DFT results

## In4PSb2As (Pm)
DFT-PBE results
mixing enthalpy with respect to Pmm2 In4PSb3 and Pmm2 In4PAs3: 4.120 meV atom⁻¹